Compound & Case & Theory & Remark & Result \\
\hline
InGaZnO4 (amorphous, 6.9 surface OH per nm²) & surface O atom (bonded to 2 Zn, and to B of the adsorbate; 0.1 Å below the adsorbate-free surface's top heavy atom) beside the adsorbed product of the step O-H* + O-BCl2* → (O)2BCl* + HCl (earlier: BCl3 binds at O-H and loses Cl as HCl), adsorbed at a surface density of 0.86 × 10¹⁴ per cm² & r2SCAN ΔSCF on r2SCAN+rVV10 geometries & its lab check passed, but had no case like this; one small patch, and a learned potential made the glass; the surface is metastable, as it has a lower form; the product may have lower forms & core-level O 1s binding energy (from the vacuum level of the adsorbate-free surface, calibrated to one measured line) 535.85 eV; core-level O 1s binding-energy shift (relative to the substrate's own line) 1.30 eV; initial-state part of the O 1s shift (relative to the substrate's own line) 0.30 eV; final-state (screening) part of the O 1s shift (relative to the substrate's own line) 1.00 eV \\
SiH2I on NiSi(111) with mixed Ni/Si termination and an iPr-amd precoverage of 1.3 per nm² & 1.54 nm² cell, iPr-amd: N,N'-diisopropylacetamidinate & RPBE//rev-vdW-DF2 & the same calculation in rev-vdW-DF2 missed its lab check on clean surfaces & formation energy (against SiH4(g), HI(g) and H2(g)) -0.57 eV \\